SrPdGa3 [I4mm]
functional: r2SCAN-L
average volume per atom: 21 Å³ per atom

tetragonal Co3Zn [P4/mmm]
functional: r2SCAN
average volume per atom: 11 Å³ per atom

rhombohedral GeHgSb2 [R-3m]
functional: optB88-vdW
average volume per atom: 27 Å³ per atom

trigonal LaO3Y [P3m1], superlattice period 1 + 1
functional: optB88-vdW
average volume per atom: 15 Å³ per atom

tetragonal InZnZr2 [P4/mmm]
functional: PBEsol
average volume per atom: 19 Å³ per atom

trigonal AsIn3NSb [P3m1], +1% [1-100] uniaxial strain
functional: MACE-MPA-0 (machine-learned potential)
average volume per atom: 27 Å³ per atom

monoclinic GePb4Sn3 [Cm]
functional: PBEsol
average volume per atom: 36 Å³ per atom

TiWCoCu [Pmmm], +2% uniaxial strain along [001]
functional: HISS
average volume per atom: 13 Å³ per atom

orthorhombic Al4C2MnTi3Y2 [Fmmm]
functional: r2SCAN
remark: not the ground state
average volume per atom: 17 Å³ per atom

KNaPb2Br6 [R3]
functional: r2SCAN
average volume per atom: 36 Å³ per atom

monoclinic BiCrCuO6Sc [Cm]
functional: r2SCAN
average volume per atom: 11 Å³ per atom

tetragonal AuMn [P4/mmm]
functional: rMS-RPBEl
average volume per atom: 16 Å³ per atom